Calculated properties

[r2SCAN] Si2GeC (No. 8): mean distance d_avg of the 8 nearest atoms from the C site = 2.499 Å
[PBEsol] GeSi3C4 (No. 115), +3% uniaxial strain along [001], other dimensions held: lowest optical phonon frequency at Γ (imaginary shown as negative) = 200.8 cm-1, direction-averaged optical dielectric constant = 7.416, n_∞ (orientational average) = 2.723
[CAM-B3LYP] CaCl2 (Fm-3m): computed energy band gap = 9.26 eV [expt.: CaCl2 (Pnnm): band gap 10.5 eV (single crystal, XPS and quantum yield)]
[SevenNet-l3i5 (machine-learned potential)] Ag2Al (No. 15): ΔE_f = -0.08 eV per atom
[N12] RbNaZnO2 (No. 107): computed energy band gap = 1.78 eV
[WC] Y2ScCu3 (No. 123): D(E) averaged from about 0.2 eV below to about 0.2 eV above E_F = 0.611 states/eV per atom
[HISS] CuGaW2O6 (R3): D(E) averaged from about 0.2 eV below to about 0.2 eV above E_F = 0.355 states/eV per atom
[HSE06] CsLaO2 (No. 194) (remark: without LO-TO splitting): highest optical phonon frequency at Γ = 439 cm-1